[r²SCAN] trirutile O₆Sb₂Zn: formation energy = -1.6 eV per atom